Task: estimate the DFT (r2SCAN) result for a Sn substitutional on Zn (Sn_{Zn}) in zinc-blende ZnTe (in its lowest form at each charge) (remark: not checked against measurements).
Answer: (+/0) thermodynamic transition level above the valence band edge 0.79 eV, pressure coefficient of the energy separation from the VBM up to the (+1/0) level 16 meV/GPa and pressure coefficient of EC − ε(+1/0) 85 meV/GPa

Task: estimate the DFT (r2SCAN) result for Sr on Hf's site next to a vacancy of O in HfZrO4 (space group Pc) (an ordered alloy, in its lowest form at each charge) (remark: not checked against measurements).
Answer: (0/−) thermodynamic transition level above the valence band edge 3.41 eV, pressure coefficient of the energy separation from the VBM up to the (0/-1) level 3 meV/GPa and pressure coefficient of EC − ε(0/-1) 10 meV/GPa

Q: What does DD-r²SCAN give for Co on Si's site in Si2N2O (space group Cmc21) (net spin 5 μB at charge 0 and 4 μB at charge -1)?
A: The (0/−) thermodynamic transition level above the valence band edge is 1.81 eV and the (0/−) thermodynamic transition level below the conduction band edge is 6.24 eV.

Task: estimate the hybrid DFT (HSE06) result for Fe on Al's site in Al8SbAs7 (space group F-43m) (an ordered alloy, on the 16e site with 3 As + 1 Sb neighbours at a mean 2.49 Å) (remark: less sure for a partly filled d or f shell; this method missed its lab check).
Answer: (0/−) thermodynamic transition level above the valence band edge 0.78 eV and (0/−) thermodynamic transition level below the conduction band edge 0.88 eV

Q: What does DD-r²SCAN give for Hf on Al's site next to a vacancy of O in rhombohedral LaAlO3 (space group R-3c) (in its lowest form at each charge) (remark: not checked against measurements)?
A: The (0/−) thermodynamic transition level above the valence band edge is 5.67 eV.

Task: estimate the DFT (r2SCAN) result for a N substitutional on O complexed with an Y substitutional on Hf (N_{O}–Y_{Hf}) in polar orthorhombic hafnia (space group Pca2₁, orthorhombic) (in its lowest form at each charge) (remark: not checked against measurements).
Answer: (2+/+) thermodynamic transition level above the valence band edge 0.86 eV, pressure coefficient of the energy separation from the VBM up to the (+2/+1) level -2 meV/GPa and pressure coefficient of EC − ε(+2/+1) 13 meV/GPa

Task: estimate the HISS result for technetium on the zinc site in wurtzite ZnO (space group P6_3mc, #186) (net spin 3 μB at charge +2 and 4 μB at charge +1, in a metastable form at charge +2) (remark: this method missed its lab check).
Answer: (2+/+) thermodynamic transition level above the valence band edge 2.15 eV and (2+/+) thermodynamic transition level below the conduction band edge 1.31 eV

Task: estimate the DD-RSH-CAM result for a Se substitutional on N (Se_{N}) in GaAl₇N₈ (space group Cm, monoclinic) (an ordered alloy, on the 4b site with 3 Al + 1 Ga neighbours at a mean 1.90 Å) (remark: a lower state may be missing; this method missed its lab check).
Answer: (+/0) thermodynamic transition level above the valence band edge 5.52 eV, (+/0) thermodynamic transition level below the conduction band edge 0.47 eV, (0/−) thermodynamic transition level above the valence band edge 5.87 eV and (0/−) thermodynamic transition level below the conduction band edge 0.12 eV

Task: estimate the HISS result for a Co substitutional on Al (Co_{Al}) in w-aluminum nitride (net spin 4 μB at charge 0 and 3 μB at charge -1) (remark: this method missed its lab check).
Answer: (0/−) thermodynamic transition level above the valence band edge 2.25 eV and (0/−) thermodynamic transition level below the conduction band edge 4.37 eV

Task: estimate the dielectric-dependent range-separated hybrid r²SCAN result for W-substitutional As in freestanding ML 2H-WS₂ (remark: such values missed their lab check).
Answer: (−/2−) thermodynamic transition level above the valence band edge 2.96 eV, (−/2−) thermodynamic transition level below the conduction band edge -0.03 eV and ε(-1/-2) − E_vac -3.47 eV

Q: What does hybrid DFT (HSE06) give for a Pd substitutional on Al (Pd_{Al}) in Ga₃AlP₄ (space group P4̄3m, cubic) (an ordered alloy) (remark: less sure for a partly filled d or f shell)?
A: The (+/0) thermodynamic transition level above the valence band edge is 0.44 eV, the (+/0) thermodynamic transition level below the conduction band edge is 1.85 eV, the (0/−) thermodynamic transition level above the valence band edge is 0.86 eV, the (0/−) thermodynamic transition level below the conduction band edge is 1.43 eV, the (−/2−) thermodynamic transition level above the valence band edge is 1.62 eV and the (−/2−) thermodynamic transition level below the conduction band edge is 0.67 eV.

Q: What does DFT (r2SCAN) give for a Sc substitutional on Si complexed with a Si-on-C antisite defect (Sc_{Si}–Si_{C}) in 4H-silicon carbide (in its lowest form at each charge) (remark: its two charges lie on unlike sites or axes; not checked against measurements)?
A: The (+/0) thermodynamic transition level above the valence band edge is 0.39 eV, the pressure coefficient of the energy separation from the VBM up to the (+1/0) level is 32 meV/GPa and the pressure coefficient of EC − ε(+1/0) is -29 meV/GPa.

Q: What does hybrid DFT (HSE06) give for a vanadium substitutional on Zr in monoclinic zirconium dioxide (space group P2₁/c, monoclinic) (in its lowest form at each charge) (remark: not checked against measurements)?
A: The (0/−) thermodynamic transition level above the valence band edge is 2.49 eV, the pressure coefficient of the energy separation from the VBM up to the (0/-1) level is 3 meV/GPa and the pressure coefficient of EC − ε(0/-1) is -6 meV/GPa.

Task: estimate the DFT (r2SCAN) result for a Ca substitutional on Al complexed with a Zr substitutional on Al (Ca_{Al}–Zr_{Al}) in sapphire (aluminum oxide) (in its lowest form at each charge) (remark: not checked against measurements).
Answer: (0/−) thermodynamic transition level above the valence band edge 5.79 eV, pressure coefficient of the energy separation from the VBM up to the (0/-1) level 15 meV/GPa and pressure coefficient of EC − ε(0/-1) 35 meV/GPa

Q: What does hybrid DFT (HSE06) give for a Ce substitutional on Li (Ce_{Li}) in ferroelectric lithium tantalate (space group R3c, rhombohedral) (remark: a less sure level; may be too deep; less sure for a partly filled d or f shell; the host's gap is unsure; not checked against measurements)?
A: The (2+/+) thermodynamic transition level above the valence band edge is 5.05 eV and the (2+/+) thermodynamic transition level below the conduction band edge is 0.38 eV.

Q: What does DD-RSH-CAM give for an In substitutional on La (In_{La}) in hexagonal lanthana (space group P3̄m1, trigonal) (remark: r2SCAN misplaces the host's 4f levels; the host's gap may be too wide)?
A: The (0/2−) thermodynamic transition level above the valence band edge is 4.30 eV and the (0/2−) thermodynamic transition level below the conduction band edge is 1.93 eV.